{"compound": "AgIn2AsTe2", "space_group": "Cc, #9", "method": "r2SCAN+rVV10", "theoretical band gap [eV]": 0.27}
{"compound": "BaCu2O2", "space_group": "I4_1/amd, #141", "method": "DD-RSH-CAM with spin-orbit coupling", "theoretical band gap [eV]": 3.52}
{"compound": "La3Sc5O12", "space_group": "Ia-3d", "method": "HSE06 hybrid DFT", "theoretical band gap [eV]": 5.23}
{"compound": "Ag3TaSe4", "space_group": "P-43m", "method": "DD-r2SCANH with spin-orbit coupling", "theoretical band gap [eV]": 2.96}
{"compound": "PrGaTe2", "space_group": "Pmc2_1, #26", "method": "HSE06 hybrid DFT", "remark": "4f levels left out", "theoretical band gap [eV]": 0.00}
{"compound": "LaZn3As3", "space_group": "Pnma, #62", "method": "HSE06 hybrid DFT", "theoretical band gap [eV]": 0.44}
{"compound": "Ca5Se4S", "space_group": "I-4m2, #119", "method": "HSEsol", "theoretical band gap [eV]": 3.37}
{"compound": "BiScSe3", "space_group": "Pnma, #62", "method": "DD-r2SCANH with spin-orbit coupling", "theoretical band gap [eV]": 1.41}
{"compound": "Hg2ZnS3", "space_group": "Cmc2_1, #36", "method": "evGW0", "theoretical band gap [eV]": 1.43}
{"compound": "Zr4MoC4", "space_group": "I4/m, #87", "method": "r2SCAN meta-GGA", "theoretical band gap [eV]": 0.00}
{"compound": "chalcopyrite zinc silicon phosphide", "space_group": "I-42d, #122", "method": "DD-RSH-CAM with spin-orbit coupling", "theoretical band gap [eV]": 2.02, "observed": "band gap = 2.14 eV (124 K, pseudodirect or indirect, weak, E perpendicular to c, possibly defect-related, absorption)"}
{"compound": "AgCdGaTe3", "space_group": "Cc, #9", "method": "TASK", "theoretical band gap [eV]": 1.11}